HSE06 on r²SCAN geometries run on InGaZnO4 in the amorphous phase, O atom (bonded to 2 In, 1 Ga and 1 Zn; 3.91 Å from the defect) at interstitial H (charge -1; as a hydroxyl; nearest metals Ga at 2.5 Å, In at 2.6 Å, Zn at 2.8 Å, Zn at 2.9 Å and In at 3.1 Å) (remark: such values missed their lab check; a learned potential made the glass; it may ionize in a larger cell; metals trap two of the electrons, and in HSE06 such forms are almost never as stable as charge +1) finished: quadrupole coupling C_Q of ¹⁷O = 2.78 MHz